DFT results

With r²SCAN, we obtain for NaErWMoO8 [I-4] an occupation n_5d per Er atom of 1.1, a barycentre of the filled part of the Er 5d band referenced to the valence band edge E_v of -3.15 eV, an occupation n_5d per W atom of 3.1, a barycentre of the filled part of the W 5d band referenced to the valence band edge E_v of -3.83 eV, an occupation n_4d per Mo atom of 3.4 and a barycentre of the filled part of the Mo 4d band referenced to the valence band edge E_v of -3.96 eV. With r²SCAN+U, we obtain for SrCr(PO4)2 [C2/m] an opposite-spin valence band edge below the VBM of 0.35 eV and an absolute difference between majority- and minority-spin CBM energies of 2.31 eV. Calculations on Sc2Nb3Si4 [Pnma] with r²SCAN yield a stiffness matrix element C11 of 312 GPa, a stiffness matrix element C12 of 71.1 GPa, a stiffness matrix element C13 of 80.6 GPa, a stiffness matrix element C22 of 304 GPa, a stiffness matrix element C23 of 95.5 GPa and a stiffness matrix element C33 of 284 GPa. Calculations on Gd2ZrO5 [Cmcm] with r²SCAN yield a max. atomic-sphere spin moment m_s of 6.83 μB and an E(best non-AM order) − E(best AM order) of -3.6 meV per magnetic atom. Calculations on infinite-layer NdNiO2 with r²SCAN+U yield a heat of formation of -2.37 eV per atom. With r²SCAN, we obtain for Nb3Pt2N [P4132] a bare plasma frequency ω_pl of 2.26 eV, an RMS Fermi velocity of 1.98 ×10⁵ m/s and an interconnect figure of merit ρλ of 20.7 ×10⁻¹⁶ Ω m². With r²SCAN, we obtain for La4Au [I4/mmm] a Re(ε) at 633 nm of -6.0 and an imaginary part of the dielectric function at 633 nm of 22. Calculations on La2ScAg2 [P4/mbm] with r²SCAN yield a R(450 nm) of 44 %, a R(550 nm) of 49 %, a R(633 nm) of 55 % and a R(650 nm) of 57 %. With r²SCAN, we obtain for Ca2PdSi [Amm2] a color coordinate L* of 78, a CIELAB red-green coordinate a* of 1, a CIE b* of 5 and a CIELAB chroma C* of 5. Calculations on CsErGeSe3 [P2_1/m] with r²SCAN+rVV10 yield a shortest Ge–Se distance of 2.44 Å, a shortest Er–Se distance of 2.79 Å and a shortest Cs–Se distance of 3.58 Å. Calculations on PbCuF6 [P-1] with r²SCAN yield a size of the spin moment per copper atom with spin-orbit interaction included of 0.79 μB and a net spin magnetisation including spin-orbit coupling of 1.00 μB per formula unit. With r²SCAN+U, we obtain for MgV4O8 [Pm] an energy above the convex hull of 82 meV per atom and a density ρ of 4.30 g/cm³. With r²SCAN, we obtain for Ce3UN6 [R-3] an energy separation ΔE to the next valence band of 0.00 eV. Calculations on C13H9BrOS [P2_1] with r²SCAN+rVV10 yield a main component V_zz of the EFG tensor at O of -16.8 ×10²¹ V/m², a η_Q(O) of 0.06, an O quadrupolar coupling constant C_Q (absolute value) of 10.4 MHz, an O NQR frequency ν_NQR (highest line) of 3.12 MHz, a main component V_zz of the EFG tensor at S of 15.5 ×10²¹ V/m² and a η_Q(S) of 0.31. With r²SCAN+rVV10, we obtain for Sn2SbSe [P4/mmm] an interband imaginary permittivity ε″ at 0.5 eV of 27, an interband imaginary permittivity ε″ at 0.75 eV of 33, an interband imaginary permittivity ε″ at 1 eV of 43, an interband imaginary permittivity ε″ at 1.25 eV of 53, an interband imaginary permittivity ε″ at 1.5 eV of 58 and an interband imaginary permittivity ε″ at 2 eV of 29. Calculations on MgPtAl5 [P4/mmm] with r²SCAN yield a reflectance trough wavelength of 720 nm and a R_min at the reflectivity dip of 71 %.